Relaxed structures from a DFT study of these cases:
- MoCl5 adsorbed on a full inhibitor layer of (dimethylamino)trimethylsilane (bound by SiMe3(NMe2) + H* → SiC3H9* + C2H7N; 3.1 per nm²) on hydroxylated monoclinic HfO2(-111), with 2.3 terminal OH and 2.3 bridging OH per nm²
- the reaction O-H* + MoCl5 → O-MoCl4* + HCl at a full inhibitor layer of (dimethylamino)trimethylsilane (bound by SiMe3(NMe2) + H* → SiC3H9* + C2H7N; 3.1 per nm²) on hydroxylated monoclinic HfO2(-111), with 2.3 terminal OH and 2.3 bridging OH per nm²
- the reaction MoCl5 → MoCl4* + Cl* at a full inhibitor layer of (dimethylamino)trimethylsilane (bound by SiMe3(NMe2) + H* → SiC3H9* + C2H7N; 3.1 per nm²) on hydroxylated monoclinic HfO2(-111), with 2.3 terminal OH and 2.3 bridging OH per nm²
- the reaction O-[C3H9Si]* + MoCl5 → O-MoCl4* + [C3H9Si]Cl at a full inhibitor layer of (dimethylamino)trimethylsilane (bound by SiMe3(NMe2) + H* → SiC3H9* + C2H7N; 3.1 per nm²) on hydroxylated monoclinic HfO2(-111), with 2.3 terminal OH and 2.3 bridging OH per nm²
- MoCl5 adsorbed on a full inhibitor layer of (dimethylamino)trimethylsilane (bound by SiMe3(NMe2) + H* → SiC3H9* + C2H7N; 3.1 per nm²), less one molecule per cell, on hydroxylated monoclinic HfO2(-111), with 2.3 terminal OH and 2.3 bridging OH per nm²
- the reaction O-H* + MoCl5 → O-MoCl4* + HCl at a full inhibitor layer of (dimethylamino)trimethylsilane (bound by SiMe3(NMe2) + H* → SiC3H9* + C2H7N; 3.1 per nm²), less one molecule per cell, on hydroxylated monoclinic HfO2(-111), with 2.3 terminal OH and 2.3 bridging OH per nm²
- the reaction O-[C3H9Si]* + MoCl5 → O-MoCl4* + [C3H9Si]Cl at a full inhibitor layer of (dimethylamino)trimethylsilane (bound by SiMe3(NMe2) + H* → SiC3H9* + C2H7N; 3.1 per nm²), less one molecule per cell, on hydroxylated monoclinic HfO2(-111), with 2.3 terminal OH and 2.3 bridging OH per nm²

They can include metastable forms and reference structures, such as a clean host or a free molecule. Learned potentials proposed many of the starting structures, and made any amorphous part.

A slab (C12H44Hf36O78Si4), relaxed in r2SCAN+rVV10 with the first 45 atoms held:
174
Lattice="11.8704 0 0 -4.9449 11.0328 0 0 0 27.5" pbc="T T F"
H 5.751 0.775 6.004
H 0.148 4.439 6
H 6.411 8.122 6.001
O 6.536 0.742 6.556
O 0.933 4.409 6.553
O 7.196 8.091 6.554
H 7.313 2.317 6.789
H 1.708 5.995 6.787
H -3.897 9.674 6.787
O 7.827 3.063 7.194
O 2.221 6.74 7.193
O -3.384 10.418 7.194
O 10.59 0.437 7.717
O 4.985 4.115 7.717
O -0.62 7.793 7.717
O 4.18 0.523 7.891
O -1.425 4.201 7.891
O 4.84 7.878 7.891
O 1.743 1.992 8.309
Hf 9.5 2.307 8.263
O 8.008 5.67 8.308
Hf 3.895 5.984 8.263
O 2.403 9.348 8.307
Hf -1.71 9.662 8.263
Hf 6.26 0.164 8.485
O 8.253 0.694 8.528
Hf 3.756 2.563 8.468
Hf 0.655 3.841 8.484
O 2.648 4.372 8.528
Hf -1.849 6.241 8.467
Hf 6.92 7.519 8.484
O -2.957 8.05 8.527
Hf 4.416 9.918 8.467
Hf 0.508 0.409 8.787
Hf 6.774 4.087 8.787
Hf 1.168 7.764 8.787
O 5.817 2.115 9.188
O 0.213 5.793 9.187
O 6.478 9.47 9.187
O -0.555 2.245 9.378
O 5.71 5.923 9.378
O 0.105 9.6 9.378
O 8.502 3.201 9.728
O 2.897 6.879 9.728
O -2.708 10.556 9.728
O 3.712 2.809 10.433
O -1.899 6.477 10.437
O 4.38 10.154 10.429
O 6.622 0.156 10.784
O 1.018 3.842 10.783
O 7.292 7.516 10.796
O 6.472 3.986 10.943
O 0.857 7.656 10.946
O 0.204 0.298 10.952
Hf 5.491 1.983 11.288
Hf -0.113 5.659 11.291
Hf 6.161 9.329 11.293
O 4.214 0.417 11.536
Hf -0.26 2.294 11.545
O -1.394 4.087 11.536
Hf 5.998 5.975 11.546
O 4.875 7.763 11.525
Hf 0.386 9.648 11.556
O 9.651 1.669 11.746
Hf 8.515 3.497 11.749
O 4.039 5.365 11.73
Hf 2.905 7.176 11.748
O -1.579 9.031 11.722
Hf -2.695 10.859 11.746
Hf 8.362 0.112 11.979
Hf 2.751 3.813 12.003
Hf -2.847 7.472 12.02
O 1.788 1.817 12.325
O 2.425 9.159 12.326
O 8.028 5.475 12.351
O 7.237 1.953 12.506
O 1.627 5.639 12.517
O -3.969 9.309 12.543
O 4.531 2.96 12.853
O -1.098 6.58 12.877
O 5.145 10.199 12.867
O -0.188 2.749 13.545
O 6.07 6.429 13.574
O 0.408 10.023 13.572
O 8.842 3.545 13.899
O 3.261 7.231 13.899
O -2.312 10.936 13.875
O 8.044 0.006 14.083
O 2.435 3.704 14.12
O -3.181 7.373 14.143
O 0.194 0.17 14.537
Hf 1.522 1.709 14.457
Hf 7.766 5.381 14.484
Hf 2.154 9.069 14.451
Hf 7.624 1.939 14.786
Hf 4.518 3.228 14.805
Hf 2.045 5.694 14.836
Hf -1.096 6.898 14.833
O 0.894 7.507 14.773
Hf -3.552 9.41 14.795
Hf 5.181 10.592 14.803
O 5.63 1.404 14.86
O 6.542 3.775 14.897
Hf -1.236 3.497 15.035
O 0.072 5.1 15.024
Hf 5.032 7.187 15.074
Hf -0.603 10.847 15.101
O 6.387 8.821 15.167
O 9.736 1.58 15.293
O 4.131 5.261 15.295
O -1.483 8.885 15.314
O -2.355 5.318 15.548
O 3.932 9.013 15.514
O 3.278 1.716 15.566
O 0.418 2.573 16.088
O 6.657 6.184 16.143
O 1.144 10.03 16.088
H 1.647 10.759 16.504
O -3.238 10.384 16.556
H 0.936 3.094 16.71
O 7.52 1.46 16.766
O 2.061 5.983 16.825
H -0.671 7.691 17.221
H 10.604 0.12 17.393
H -1.059 5.933 17.39
H 5.95 3.271 17.452
H 9.169 3.804 17.533
H 4.382 4.164 17.468
H 10.603 2.737 17.647
H 4.126 7.077 17.637
Si 6.263 5.758 17.701
H 4.258 10.068 17.663
H 4.428 0.605 17.754
C -0.542 6.787 17.834
C 5.392 4.108 17.885
Si 8.552 1.425 18.035
H -0.415 9.874 18.001
C 4.763 10.974 18.006
C 9.626 2.973 18.08
H 5.513 8.098 18.101
H 2.089 8.794 18.079
Si -2.817 10.682 18.1
Si 1.273 6.459 18.171
C 5.071 7.103 18.197
H 2.047 2.11 18.277
H 8.672 5.991 18.266
C -0.951 10.78 18.288
H 0.43 1.436 18.563
C 1.496 1.287 18.742
C 7.758 5.77 18.818
H -1.06 7.009 18.772
H -3.078 8.345 18.824
C 1.911 8.071 18.88
H 5.281 3.888 18.952
H 5.137 10.768 19.014
H 9.815 3.342 19.092
H 0.856 4.199 19.134
H 7.321 9.259 19.15
H 4.776 6.976 19.242
C -3.458 9.304 19.18
H 7.888 4.807 19.313
H -0.716 10.968 19.341
C 1.391 5.1 19.449
H 2.822 7.979 19.468
H 1.139 8.494 19.53
H 6.952 0.365 19.585
C 7.533 1.292 19.595
H 2.431 4.816 19.628
H 7.646 6.531 19.592
H 6.827 2.121 19.689
H 1.671 1.351 19.82
H -3.155 9.423 20.223
H 0.962 5.416 20.404
H 8.163 1.281 20.488

A slab (C12H44Hf36O78Si4), relaxed in r2SCAN+rVV10 with the first 45 atoms held:
174
Lattice="11.8704 0 0 -4.9449 11.0328 0 0 0 27.5" pbc="T T F"
H 5.751 0.775 6.004
H 0.148 4.439 6
H 6.411 8.122 6.001
O 6.536 0.742 6.556
O 0.933 4.409 6.553
O 7.196 8.091 6.554
H 7.313 2.317 6.789
H 1.708 5.995 6.787
H -3.897 9.674 6.787
O 7.827 3.063 7.194
O 2.221 6.74 7.193
O -3.384 10.418 7.194
O 10.59 0.437 7.717
O 4.985 4.115 7.717
O -0.62 7.793 7.717
O 4.18 0.523 7.891
O -1.425 4.201 7.891
O 4.84 7.878 7.891
O 1.743 1.992 8.309
Hf 9.5 2.307 8.263
O 8.008 5.67 8.308
Hf 3.895 5.984 8.263
O 2.403 9.348 8.307
Hf -1.71 9.662 8.263
Hf 6.26 0.164 8.485
O 8.253 0.694 8.528
Hf 3.756 2.563 8.468
Hf 0.655 3.841 8.484
O 2.648 4.372 8.528
Hf -1.849 6.241 8.467
Hf 6.92 7.519 8.484
O -2.957 8.05 8.527
Hf 4.416 9.918 8.467
Hf 0.508 0.409 8.787
Hf 6.774 4.087 8.787
Hf 1.168 7.764 8.787
O 5.817 2.115 9.188
O 0.213 5.793 9.187
O 6.478 9.47 9.187
O -0.555 2.245 9.378
O 5.71 5.923 9.378
O 0.105 9.6 9.378
O 8.502 3.201 9.728
O 2.897 6.879 9.728
O -2.708 10.556 9.728
O 3.704 2.781 10.432
O -1.906 6.465 10.44
O 4.367 10.137 10.432
O 6.616 0.149 10.785
O 1.01 3.831 10.787
O 7.285 7.503 10.789
O 0.204 0.297 10.944
O 6.474 3.982 10.942
O 0.863 7.657 10.94
Hf 5.491 1.974 11.292
Hf -0.123 5.662 11.298
Hf 6.162 9.328 11.292
Hf -0.265 2.281 11.542
Hf 6.004 5.963 11.539
O 4.22 0.411 11.598
O -1.386 4.09 11.594
O 4.882 7.768 11.578
Hf 0.39 9.638 11.551
O 9.635 1.675 11.7
O 4.032 5.362 11.7
Hf 2.908 7.175 11.743
O -1.58 9.032 11.697
Hf 8.513 3.492 11.751
Hf -2.7 10.834 11.755
Hf 8.361 0.118 11.985
Hf 2.755 3.805 11.983
Hf -2.854 7.479 12.025
O 1.784 1.79 12.34
O 2.434 9.153 12.338
O 8.044 5.471 12.362
O 7.236 1.95 12.5
O 1.63 5.637 12.503
O -3.976 9.301 12.517
O 4.54 2.983 12.841
O -1.073 6.658 12.868
O 5.195 10.298 12.856
O -0.25 2.594 13.561
O 6.048 6.329 13.561
O 0.405 9.941 13.579
O 8.817 3.521 13.918
O 3.224 7.218 13.902
O -2.378 10.879 13.938
O 2.418 3.671 14.082
O 3.085 11.025 14.088
O -3.181 7.351 14.153
Hf 1.498 1.692 14.465
Hf 7.751 5.358 14.499
Hf 2.149 9.042 14.473
O 5.614 1.384 14.79
Hf 7.607 1.93 14.817
Hf 4.503 3.216 14.794
O 0.007 5.067 14.807
Hf 2.013 5.626 14.802
Hf -1.103 6.884 14.838
Hf 5.176 10.572 14.803
O 0.238 0.137 14.88
O 6.515 3.764 14.931
O 0.922 7.459 14.941
O 6.321 8.759 14.939
Hf -3.574 9.329 14.91
Hf -1.252 3.467 15.038
Hf 5.015 7.166 15.019
Hf -0.585 10.826 15.07
O 9.705 1.544 15.344
O 4.093 5.246 15.288
O -1.471 8.893 15.349
O 3.924 9.019 15.537
O 3.266 1.687 15.552
O -2.359 5.304 15.572
O 0.468 2.705 16.089
O 6.625 6.228 16.113
O 1.138 10.034 16.105
H 0.997 3.408 16.506
H 1.636 10.755 16.533
O 7.397 1.591 16.795
O 1.856 5.322 16.783
O -3.596 9.497 16.891
H -0.311 7.566 17.298
H -1.168 5.98 17.418
H 3.735 0.58 17.503
H 9.506 3.581 17.53
H 5.618 3.709 17.707
H 4.214 4.807 17.683
Si 6.352 6.071 17.749
H 4.624 7.917 17.673
H 10.584 2.179 17.754
H -0.646 9.923 17.802
H 4.493 10.435 17.783
H 0.763 1.312 17.891
C -0.444 6.649 17.891
H 6.27 8.505 17.907
C 5.205 4.641 18.11
C -1.302 10.726 18.147
Si 8.222 1.557 18.207
C 9.714 2.699 18.153
Si 1.218 5.84 18.193
C 5.571 7.71 18.185
H 8.67 6.609 18.302
H 2.454 7.971 18.294
Si -3.089 10.163 18.292
H 8.381 4.878 18.483
C 7.954 5.865 18.648
H 2.984 10.168 18.638
C 3.84 10.844 18.558
C 0.787 0.594 18.712
H -0.894 6.967 18.834
H 11.631 0.274 18.907
H 0.43 3.59 18.918
C 2.276 7.147 18.991
H 4.024 0.011 19.123
H 9.976 3.085 19.142
H 5.097 4.498 19.19
H 5.345 7.799 19.25
C 1.051 4.381 19.343
H 3.241 6.76 19.318
H 6.128 1.615 19.54
H 2.036 3.951 19.546
H 4.386 10.789 19.504
H 1.15 1.108 19.606
C 7.117 2.074 19.624
H 6.98 3.154 19.673
H 7.819 5.996 19.725
H -2.451 8.183 19.701
C -3.165 9.004 19.758
H 1.768 7.564 19.866
H 7.712 8.578 19.899
H 0.61 4.672 20.3
H 7.555 1.754 20.574
H -2.927 9.586 20.653

A slab (C12Cl5H44Hf36MoO78Si4, net moment 1 μB), relaxed in r2SCAN+rVV10 with the first 45 atoms held:
180
Lattice="11.8704 0 0 -4.9449 11.0328 0 0 0 32.5" pbc="T T F"
H 5.751 0.775 6.004
H 0.148 4.439 6
H 6.411 8.122 6.001
O 6.536 0.742 6.556
O 0.933 4.409 6.553
O 7.196 8.091 6.554
H 7.313 2.317 6.789
H 1.708 5.995 6.787
H -3.897 9.674 6.787
O 7.827 3.063 7.194
O 2.221 6.74 7.193
O -3.384 10.418 7.194
O 10.59 0.437 7.717
O 4.985 4.115 7.717
O -0.62 7.793 7.717
O 4.18 0.523 7.891
O -1.425 4.201 7.891
O 4.84 7.878 7.891
O 1.743 1.992 8.309
Hf 9.5 2.307 8.263
O 8.008 5.67 8.308
Hf 3.895 5.984 8.263
O 2.403 9.348 8.307
Hf -1.71 9.662 8.263
Hf 6.26 0.164 8.485
O 8.253 0.694 8.528
Hf 3.756 2.563 8.468
Hf 0.655 3.841 8.484
O 2.648 4.372 8.528
Hf -1.849 6.241 8.467
Hf 6.92 7.519 8.484
O -2.957 8.05 8.527
Hf 4.416 9.918 8.467
Hf 0.508 0.409 8.787
Hf 6.774 4.087 8.787
Hf 1.168 7.764 8.787
O 5.817 2.115 9.188
O 0.213 5.793 9.187
O 6.478 9.47 9.187
O -0.555 2.245 9.378
O 5.71 5.923 9.378
O 0.105 9.6 9.378
O 8.502 3.201 9.729
O 2.897 6.879 9.728
O -2.708 10.556 9.728
O 3.704 2.785 10.436
O -1.891 6.484 10.434
O 4.367 10.15 10.43
O 6.615 0.15 10.795
O 1.016 3.831 10.78
O 7.288 7.514 10.788
O 0.206 0.302 10.943
O 6.465 3.972 10.943
O 0.864 7.663 10.951
Hf 5.493 1.979 11.295
Hf -0.112 5.657 11.297
Hf 6.15 9.334 11.292
Hf -0.266 2.294 11.536
Hf 6.008 5.964 11.527
O 4.222 0.406 11.592
O -1.391 4.089 11.555
O 4.877 7.764 11.568
Hf 0.391 9.65 11.585
O 9.639 1.681 11.703
Hf 8.508 3.485 11.75
O 4.036 5.343 11.69
Hf 2.906 7.139 11.735
O -1.564 9.036 11.733
Hf -2.699 10.847 11.744
Hf 8.361 0.142 12
Hf 2.744 3.81 12.006
Hf -2.841 7.471 12.007
O 1.774 1.806 12.325
O 8.057 5.472 12.312
O 2.454 9.143 12.318
O 7.229 1.952 12.514
O 1.624 5.624 12.504
O -3.961 9.313 12.514
O 5.179 10.309 12.839
O 4.506 2.922 12.869
O -1.075 6.598 12.879
O 6.046 6.308 13.53
O -0.229 2.685 13.556
O 0.472 10.012 13.653
O 8.836 3.531 13.91
O 3.234 7.177 13.89
O -2.347 10.942 13.919
O 8.025 0.011 14.12
O 2.413 3.707 14.124
O -3.193 7.334 14.113
Hf 1.498 1.721 14.438
Hf 7.777 5.358 14.441
Hf 2.21 9.004 14.375
O 0.262 0.121 14.765
Hf 4.512 3.228 14.811
O 6.506 3.77 14.798
Hf -1.093 6.898 14.845
O 6.313 8.749 14.849
Hf -3.595 9.306 14.83
Hf 5.173 10.588 14.795
Hf 7.62 1.974 14.911
O 0.934 7.489 14.867
O 5.639 1.382 15.005
O 0.065 5.08 15
Hf 2.022 5.657 14.954
Hf 5.035 7.162 15.004
Hf -1.257 3.488 15.057
Hf -0.678 10.881 15.108
O -1.499 8.916 15.173
O 9.715 1.57 15.286
O 4.102 5.227 15.308
O 3.949 9.001 15.439
O -2.341 5.315 15.547
O 3.234 1.712 15.576
O 6.686 6.202 16.018
O 0.426 2.576 16.081
H 0.929 3.108 16.707
Cl 1.464 10.007 16.701
H 11.066 0.499 16.762
O -3.715 9.256 16.848
O 7.627 2.18 16.929
O 2 5.712 16.996
H 5.043 10.095 17.144
H 4.036 6.971 17.285
H 5.325 8.233 17.284
O -1.18 10.413 17.286
H 6.055 3.527 17.394
H 4.501 4.43 17.393
C 5.839 10.766 17.486
H 10.699 2.35 17.626
Si 6.31 5.982 17.614
Cl -0.798 7.377 17.58
H 9.92 3.955 17.71
C 4.982 7.304 17.744
H 2.91 2.999 17.798
H 1.909 0.946 17.921
C 5.481 4.332 17.86
Si -4.467 9.98 18.1
C 10.022 2.976 18.201
H 8.279 7.255 18.186
H 10.342 0.286 18.305
H 8.607 5.536 18.279
Si 8.322 2.22 18.412
Mo -0.335 9.442 18.432
C 7.879 6.306 18.541
H 1.324 2.872 18.564
C 2.28 3.389 18.6
Si 1.973 5.233 18.568
C 1.425 0.413 18.737
H 4.669 7.589 18.742
H 3.421 10.709 18.666
H 5.329 4.066 18.903
H 3.785 1.342 19.017
H -0.534 5.139 18.984
H 0.711 1.087 19.215
H -1.373 3.172 19.165
C 8.357 0.562 19.292
H 2.154 0.138 19.498
Cl 4.931 0.92 19.465
C 0.369 5.392 19.532
H 2.723 3.12 19.564
H 7.791 6.345 19.625
H 6.203 8.295 19.607
Cl 1.569 8.938 19.647
H 7.509 4.296 19.687
H 4.224 5.651 19.684
C 6.955 9.071 19.679
C 7.581 3.225 19.819
C 3.185 5.93 19.826
H 7.485 0.496 19.943
H 9.22 0.515 19.965
H 0.235 6.376 19.978
H 3.123 7.004 19.977
H 6.619 2.852 20.164
H 7.81 8.659 20.205
Cl -1.601 9.007 20.268
H 6.54 9.864 20.314
H 0.465 4.675 20.356
H 8.293 3.051 20.636
H 2.854 5.466 20.762

A slab (C12Cl4H43Hf36MoO78Si4, net moment 1 μB), relaxed in r2SCAN+rVV10 with the first 45 atoms held:
178
Lattice="11.8704 0 0 -4.9449 11.0328 0 0 0 32.5" pbc="T T F"
H 5.751 0.775 6.004
H 0.148 4.439 6
H 6.411 8.122 6.001
O 6.536 0.742 6.556
O 0.933 4.409 6.553
O 7.196 8.091 6.554
H 7.313 2.317 6.789
H 1.708 5.995 6.787
H -3.897 9.674 6.787
O 7.827 3.063 7.194
O 2.221 6.74 7.193
O -3.384 10.418 7.194
O 10.59 0.437 7.717
O 4.985 4.115 7.717
O -0.62 7.793 7.717
O 4.18 0.523 7.891
O -1.425 4.201 7.891
O 4.84 7.878 7.891
O 1.743 1.992 8.309
Hf 9.5 2.307 8.263
O 8.008 5.67 8.308
Hf 3.895 5.984 8.263
O 2.403 9.348 8.307
Hf -1.71 9.662 8.263
Hf 6.26 0.164 8.485
O 8.253 0.694 8.528
Hf 3.756 2.563 8.468
Hf 0.655 3.841 8.484
O 2.648 4.372 8.528
Hf -1.849 6.241 8.467
Hf 6.92 7.519 8.484
O -2.957 8.05 8.527
Hf 4.416 9.918 8.467
Hf 0.508 0.409 8.787
Hf 6.774 4.087 8.787
Hf 1.168 7.764 8.787
O 5.817 2.115 9.188
O 0.213 5.793 9.187
O 6.478 9.47 9.187
O -0.555 2.245 9.378
O 5.71 5.923 9.378
O 0.105 9.6 9.378
O 8.502 3.201 9.729
O 2.897 6.879 9.728
O -2.708 10.556 9.728
O 3.698 2.765 10.434
O -1.895 6.487 10.439
O 4.364 10.148 10.429
O 6.605 0.145 10.795
O 1.016 3.815 10.783
O 7.291 7.511 10.784
O 0.208 0.3 10.941
O 6.475 3.982 10.946
O 0.861 7.662 10.948
Hf 5.491 1.974 11.294
Hf -0.121 5.664 11.307
Hf 6.155 9.331 11.293
Hf -0.264 2.283 11.532
Hf 6.011 5.973 11.519
O 4.225 0.404 11.649
O -1.387 4.089 11.568
O 4.875 7.768 11.563
Hf 0.387 9.644 11.592
O 9.636 1.682 11.69
Hf 8.512 3.49 11.746
O 4.039 5.347 11.68
Hf 2.904 7.141 11.73
O -1.569 9.034 11.708
Hf -2.704 10.824 11.755
Hf 8.363 0.137 11.988
Hf 2.749 3.809 11.989
Hf -2.835 7.483 12.027
O 8.076 5.492 12.329
O 2.434 9.149 12.313
O 1.79 1.77 12.358
O 7.23 1.947 12.499
O 1.63 5.62 12.491
O -3.971 9.306 12.509
O 5.18 10.314 12.841
O 4.525 2.96 12.85
O -1.062 6.629 12.888
O -0.237 2.638 13.545
O 6.081 6.354 13.517
O 0.39 9.901 13.688
O 8.82 3.519 13.885
O 3.229 7.174 13.869
O -2.354 10.824 13.997
O 2.409 3.697 14.089
O 3.057 11.027 14.106
O -3.092 7.421 14.182
Hf 7.775 5.356 14.435
Hf 2.187 8.974 14.371
Hf 1.475 1.707 14.457
O 0.245 0.128 14.824
Hf 4.509 3.25 14.79
O 6.515 3.782 14.806
Hf 5.147 10.591 14.8
O 5.619 1.385 14.899
Hf 7.608 1.956 14.869
O 0.038 5.056 14.875
Hf 2.019 5.591 14.925
Hf -1.072 6.853 14.898
O 0.959 7.426 14.912
O 6.311 8.77 14.858
Hf -1.271 3.472 15.025
Hf 5.027 7.17 14.983
Hf -3.634 9.316 14.969
Hf -0.661 10.939 15.143
O 4.121 5.26 15.245
O 9.69 1.577 15.268
O 3.937 8.988 15.424
O 3.236 1.746 15.512
O -2.35 5.277 15.523
O -1.442 8.911 15.707
O 6.714 6.237 15.993
O 0.411 2.648 16.093
H 0.934 3.336 16.543
Cl 1.387 9.894 16.637
H 10.888 0.546 16.763
O 7.483 1.969 16.869
O 1.967 5.125 16.917
O -3.832 9.323 16.953
H 4.936 10.066 17.082
H 5.976 3.502 17.326
H 4.439 4.443 17.25
H 4.062 7.069 17.332
H 5.434 8.233 17.26
O -1.152 10.815 17.339
Cl -0.599 6.848 17.475
C 5.677 10.781 17.456
Si 6.297 5.948 17.57
C 5.408 4.341 17.736
C 5.048 7.335 17.745
Mo -0.782 9.201 17.842
H 1.435 1.213 17.876
H 10.507 2.285 17.894
H 9.552 3.77 17.888
H 3.244 2.64 18.19
Si 7.236 10.084 18.175
H 10.11 0.259 18.26
H 8.328 7.017 18.341
Si 8.043 1.927 18.41
C 9.691 2.805 18.391
H 8.496 5.272 18.356
Si 2.012 4.863 18.562
C 7.818 6.091 18.596
H 3.276 10.392 18.576
C 1.176 0.587 18.73
H -0.439 4.351 18.717
H 5.219 4.116 18.777
H 4.822 7.64 18.761
C 2.842 3.235 19.011
C 8.076 0.229 19.208
H 2.076 0.419 19.317
H 0.475 1.159 19.348
H 2.648 7.196 19.309
H 10.017 3.038 19.407
C 0.331 4.74 19.373
H 2.123 2.618 19.539
Cl -2.265 8.779 19.518
C 2.866 6.168 19.597
Cl 0.721 9.064 19.575
H 7.122 0.106 19.72
H 3.655 3.428 19.713
H 7.075 3.883 19.741
H 3.943 6.031 19.67
H 7.645 6.074 19.673
C 6.67 9.175 19.731
H 6.044 2.44 19.831
C 7.073 2.798 19.762
H -0.016 5.697 19.765
H 6.829 8.102 19.758
H 5.603 9.364 19.875
H 8.846 0.224 19.988
H 0.426 4.05 20.217
H 2.458 6.027 20.603
H 7.194 9.599 20.589
H 7.577 2.49 20.685

A slab (C12H44Hf36O78Si4), relaxed in r2SCAN+rVV10 with the first 45 atoms held:
174
Lattice="11.8704 0 0 -4.9449 11.0328 0 0 0 27.5" pbc="T T F"
H 5.751 0.775 6.004
H 0.148 4.439 6
H 6.411 8.122 6.001
O 6.536 0.742 6.556
O 0.933 4.409 6.553
O 7.196 8.091 6.554
H 7.313 2.317 6.789
H 1.708 5.995 6.787
H -3.897 9.674 6.787
O 7.827 3.063 7.194
O 2.221 6.74 7.193
O -3.384 10.418 7.194
O 10.59 0.437 7.717
O 4.985 4.115 7.717
O -0.62 7.793 7.717
O 4.18 0.523 7.891
O -1.425 4.201 7.891
O 4.84 7.878 7.891
O 1.743 1.992 8.309
Hf 9.5 2.307 8.263
O 8.008 5.67 8.308
Hf 3.895 5.984 8.263
O 2.403 9.348 8.307
Hf -1.71 9.662 8.263
Hf 6.26 0.164 8.485
O 8.253 0.694 8.528
Hf 3.756 2.563 8.468
Hf 0.655 3.841 8.484
O 2.648 4.372 8.528
Hf -1.849 6.241 8.467
Hf 6.92 7.519 8.484
O -2.957 8.05 8.527
Hf 4.416 9.918 8.467
Hf 0.508 0.409 8.787
Hf 6.774 4.087 8.787
Hf 1.168 7.764 8.787
O 5.817 2.115 9.188
O 0.213 5.793 9.187
O 6.478 9.47 9.187
O -0.555 2.245 9.378
O 5.71 5.923 9.378
O 0.105 9.6 9.378
O 8.502 3.201 9.728
O 2.897 6.879 9.728
O -2.708 10.556 9.728
O 3.706 2.789 10.433
O -1.902 6.476 10.439
O 4.372 10.144 10.434
O 6.62 0.152 10.785
O 1.014 3.832 10.783
O 7.286 7.509 10.791
O 0.207 0.298 10.946
O 6.472 3.98 10.942
O 0.862 7.658 10.943
Hf 5.491 1.976 11.292
Hf -0.122 5.662 11.297
Hf 6.161 9.33 11.298
Hf -0.262 2.285 11.534
Hf 6.002 5.967 11.537
Hf 0.391 9.642 11.549
O 4.216 0.413 11.58
O -1.389 4.089 11.569
O 4.879 7.768 11.568
O 9.641 1.675 11.708
Hf 8.512 3.492 11.747
O 4.032 5.36 11.699
Hf 2.905 7.17 11.745
O -1.576 9.031 11.711
Hf -2.699 10.837 11.757
Hf 8.366 0.118 11.989
Hf 2.753 3.809 11.992
Hf -2.853 7.479 12.027
O 1.788 1.795 12.339
O 8.042 5.476 12.347
O 2.437 9.155 12.334
O 7.236 1.947 12.507
O 1.626 5.633 12.503
O -3.975 9.304 12.525
O 4.538 2.979 12.848
O -1.088 6.619 12.877
O 5.191 10.288 12.87
O -0.222 2.65 13.546
O 6.047 6.335 13.558
O 0.411 9.983 13.568
O 8.823 3.528 13.895
O 3.238 7.201 13.897
O -2.375 10.896 13.936
O 2.422 3.689 14.103
O 3.098 11.031 14.097
O -3.182 7.358 14.156
Hf 1.504 1.703 14.461
Hf 7.761 5.36 14.479
Hf 2.151 9.047 14.457
O 0.228 0.152 14.835
O 5.621 1.392 14.821
Hf 7.618 1.932 14.818
Hf 4.513 3.219 14.801
Hf 2.03 5.655 14.828
Hf -1.102 6.897 14.844
O 0.905 7.486 14.841
Hf 5.173 10.573 14.824
O 6.535 3.759 14.938
O 0.042 5.088 14.913
Hf -3.58 9.348 14.909
Hf -1.251 3.482 15.013
Hf 5.02 7.156 15.035
O 6.322 8.767 14.97
Hf -0.585 10.833 15.071
O 9.718 1.586 15.34
O 4.12 5.231 15.31
O -1.485 8.908 15.339
O 3.92 8.993 15.512
O 3.261 1.698 15.556
O -2.354 5.295 15.559
O 0.423 2.671 16.103
O 6.659 6.225 16.086
O 1.135 10.02 16.096
H 1.627 10.763 16.5
H 0.954 3.311 16.595
O 7.446 1.462 16.783
O 1.984 5.675 16.83
O -3.606 9.61 16.891
H -0.218 7.811 17.135
H -1.112 6.233 17.264
H 10.37 0.058 17.469
H 3.795 0.605 17.5
H 4.048 9.947 17.548
H 6.16 3.515 17.662
Si 6.493 5.986 17.722
H 4.61 4.398 17.752
C -0.419 6.928 17.752
H 4.433 7.413 17.759
H -0.658 9.928 17.803
H 0.57 1.359 17.871
H 9.795 3.16 17.924
H 5.928 8.362 17.923
C 4.516 10.812 18.02
C 5.643 4.369 18.112
H 8.836 5.342 18.097
C -1.282 10.757 18.143
Si 8.262 1.206 18.18
Si 1.196 6.096 18.193
H 8.591 7.081 18.172
C 5.431 7.433 18.218
Si -3.094 10.282 18.289
C 8.175 6.12 18.473
H -0.952 7.288 18.634
H 2.417 8.215 18.645
C 0.89 0.787 18.742
C 9.209 2.716 18.736
H 0.238 3.84 18.716
H 4.858 10.488 19.007
H 4.055 0.03 19.117
H 8.548 3.487 19.133
H 5.614 4.204 19.193
C 0.879 4.568 19.22
C 2.13 7.337 19.23
H 0.004 0.54 19.33
H 5.246 7.481 19.294
H 1.591 10.829 19.264
H 1.518 1.436 19.36
C 7.027 0.743 19.503
H 9.921 2.449 19.523
H 1.82 4.065 19.459
H 6.249 1.505 19.601
H 8.164 6.075 19.564
H 3.028 6.92 19.687
H -2.519 8.355 19.825
C -3.247 9.165 19.785
H 7.627 8.726 19.87
H 1.478 7.683 20.038
H 0.391 4.824 20.165
H 7.513 0.628 20.476
H -3.09 9.792 20.668
